Simulation summary

We ran GGA-PBEsol on neutral V_C in Nb2CP MAX phase (32-atom simulation cell) and found that its DOS within ~0.4 eV of EF is 0.324 states/eV per atom.

We ran r²SCAN on Pb_Sn (site 4 of 5) in ordered Sn0.5Ge0.4Si0.1 (C2) (1 of 15 replaced) and found that its DOS within ~0.4 eV of EF is 0.078 states/eV per atom.

We ran DFT-LDA on Cu_In in alpha′-Ag3In (1 of 8 replaced) and found that its DOS within ~0.4 eV of EF is 0.299 states/eV per atom.

When In_Sn in D019 Ni3Sn (1 of 6 replaced) is calculated with DFT-LDA (remark: doubtful: the average over energy may be far from the value at the Fermi level itself, and can even change the other way), the DOS within ~0.4 eV of EF is 0.909 states/eV per atom.

When P_C (site 2 of 2) in TiNbC (R3m) (1 of 8 replaced) is calculated with r²SCAN+SOC, the DOS within ~0.4 eV of EF is 0.599 states/eV per atom.

We ran GGA-PBEsol on VMoNi14 (Imm2) and found that its DOS within ~0.4 eV of EF is 1.511 states/eV per atom and its E_mix (ref. VNi7 and MoNi7, both P-6m2) is -1.501 meV/atom.

We ran OFR2 on CaNi4AsP2 (P4/mmm) and found that its DOS within ~0.4 eV of EF is 0.647 states/eV per atom.

We ran GGA-PBEsol on Co substituting for Rh in ScMnRh2 (Fm-3m) (1 in 16) and found that its DOS within ~0.4 eV of EF is 0.467 states/eV per atom, its spin polarisation in the vicinity of the Fermi level is 40.55 %, its M_tot per cell is 34.52 μ_B and its maximum site-projected spin moment is 3.643 μ_B.

We ran OFR2 on a neutral Ti-on-Ni antisite (site 1 of 4) in Ti3MoNi4Si4 (Pm) (24-atom cell) and found that its DOS within ~0.4 eV of EF is 0.651 states/eV per atom.

We ran r²SCAN+SOC on Rb_Ba in Ba2Pt6GaGe (R-3m) (1 of 6 replaced) and found that its DOS within ~0.4 eV of EF is 0.355 states/eV per atom.

We ran GGA-PBEsol on neutral V_Zn in Sr3Rh2Zn (R-3c) (24-atom simulation cell) and found that its DOS within ~0.4 eV of EF is 0.514 states/eV per atom.

We ran vdW-DF-cx on Y2TaPt4Ge3 (C222) and found that its DOS within ~0.4 eV of EF is 0.576 states/eV per atom.

We ran GGA-PBEsol on La3Zn2Sn2 (Immm) and found that its DOS within ~0.4 eV of EF is 0.884 states/eV per atom.

We ran MS-PBEl on HfTa2AlC2 (P63/mmc) and found that its DOS within ~0.4 eV of EF is 0.273 states/eV per atom.

When Nb3Cr3C (Fd-3m) is calculated with r²SCAN (remark: doubtful: the average over energy may be far from the value at the Fermi level itself, and can even change the other way), the DOS within ~0.4 eV of EF is 0.685 states/eV per atom.

We ran GGA-PBEsol on BaSr2RuO5 (Imm2) and found that its DOS within ~0.4 eV of EF is 0.384 states/eV per atom, its spin polarisation in the vicinity of the Fermi level is -10.14 %, its maximum site-projected spin moment is 0.272 μ_B and its E_mix (ref. Ba3RuO5 and Sr3RuO5, both Immm) is 35.57 meV/atom.

When Li_Al in L21 TaCo2Al (1 of 8 replaced) is calculated with r²SCAN, the DOS within ~0.4 eV of EF is 0.273 states/eV per atom, the spin polarisation in the vicinity of the Fermi level is 92.95 %, the M_tot per cell is 14 μ_B and the maximum site-projected spin moment is 1.091 μ_B.

When Li_Cu in Cu3Ge (P63/mmc) (1 of 18 replaced) is calculated with HSE, the DOS within ~0.4 eV of EF is 0.218 states/eV per atom.

We ran r²SCAN on In_Ta (12-fold site) in Ta3B2 (P4/mbm) (1 of 18 replaced) and found that its DOS within ~0.4 eV of EF is 0.278 states/eV per atom.

We ran r²SCAN on Fe_V in lacunar spinel V4GaSe8 (F-43m) (25% Fe doping) and found that its DOS within ~0.4 eV of EF is 0.310 states/eV per atom, its spin polarisation in the vicinity of the Fermi level is 9.11 %, its M_tot per cell is 4 μ_B and its maximum site-projected spin moment is 2.236 μ_B.

We ran GGA-PBEsol on Sr_Rb in Rb2RhF6 (P-3m1) (1 of 6 replaced) and found that its DOS within ~0.4 eV of EF is 0.640 states/eV per atom, its spin polarisation in the vicinity of the Fermi level is -39.36 %, its M_tot per cell is 2 μ_B and its maximum site-projected spin moment is 0.406 μ_B.

We ran HISS on Sr_Ca in Ca2Pd3Zn (R-3m) (1 of 8 replaced) and found that its DOS within ~0.4 eV of EF is 0.264 states/eV per atom.

We ran GGA-PBEsol on LiFe2P2 (Fmmm) and found that its DOS within ~0.4 eV of EF is 0.633 states/eV per atom.

We ran r²SCAN+SOC on Na_Zr in ZrS (P4/nmm) (1 of 16 replaced) and found that its DOS within ~0.4 eV of EF is 0.515 states/eV per atom.

We ran r²SCAN on S_Te (site 2 of 3) in PtPd2Te6 (P-3m1) (1 of 24 replaced) and found that its DOS within ~0.4 eV of EF is 0.434 states/eV per atom.

When LaRhNiSnAs (P4/nmm) is calculated with r²SCAN, the DOS within ~0.4 eV of EF is 0.621 states/eV per atom.

We ran r²SCAN on bcc Ta and found that its DOS within ~0.4 eV of EF is 1.263 states/eV per atom.

We ran BEEF-vdW on neutral V_In (next to 2 In and 10 Sn) in In3Sn5 (Pmmm) (32-atom simulation cell) and found that its DOS within ~0.4 eV of EF is 0.524 states/eV per atom.

When VMoRu (P4/nmm) is calculated with HSE, the DOS within ~0.4 eV of EF is 0.481 states/eV per atom.

We ran HSE on a two-dimensional (2D) nanosheet of TiSnSSe3 and found that its DOS within ~0.4 eV of EF is 0.113 states/eV per atom.

When Sb_Ta in TaNb2MoS8 (P-6m2) (1 of 4 replaced) is calculated with r²SCAN+D3(BJ) (remark: doubtful: the run may have ended in a false, metastable or unconverged electronic or spin state), the DOS within ~0.4 eV of EF is 0.469 states/eV per atom, the spin polarisation in the vicinity of the Fermi level is -2.27 %, the M_tot per cell is 0.578 μ_B and the maximum site-projected spin moment is 0.102 μ_B.

We ran vdW-DF3-opt1 on WRh3 (P63/mmc) and found that its DOS within ~0.4 eV of EF is 0.716 states/eV per atom.